Computed values

compound, space group, functional, calculated band-gap energy [eV]
Na2CoGeO4, Pmn21, HSE06, 3.2